Calculated properties

formula; symmetry; case; method; result
Ga3YN4; Cm; -; HSE06; calculated band gap 2.51 eV
CdHg2Te3; Cc; (13-3)-oriented surface; r2SCAN+rVV10; surface energy σ 0.30 J m-2
CrNb8Mo7O32; Fmmm; -; r2SCAN+U; enthalpy of formation -2.59 eV/atom
InMg2AgTe4; I-42m; -; HSE06; cell volume per atom 34.0 Å³ per atom
ScGe3; Cmcm; -; r2SCAN+rVV10; "modulus of rigidity (G) 64 GPa; Young's modulus E 155 GPa"
Hf7SiO16; Pc; -; the study of doping limits (r2SCAN, against HSE06's band edges); n-type doping limit below the conduction band minimum 1.43 eV
FeMn4Ge3; P-31m; -; r²SCAN; cell volume per atom 13.9 Å³ per atom
AlTi3N; P4/mbm; no spin; r²SCAN; "D_calc 4.42 g/cm3; cohesive energy 5.53 eV/atom; total DOS at the Fermi energy 0.669 per eV per atom"
SrWN3; P1; -; r²SCAN; enthalpy of formation -0.82 eV/atom
NbThGe; I4/mmm; -; r²SCAN; "D_calc 9.68 g/cm3; energy above the convex hull of competing phases 10 meV per atom; cohesive energy 6.00 eV/atom; total DOS at the Fermi energy 0.75 per eV per atom"
YWN3; C2/c; Ca on Y's site; r2SCAN, against HSE06's band edges; "donor energy level below the bottom of the conduction band 2.76 eV; deepest defect level measured from the nearest band edge 0.62 eV; EA − EV of the dopant 0.62 eV"
Al4Fe5Si; C2/m; -; r²SCAN; magnetic moment 0.00 Bohr magnetons per atom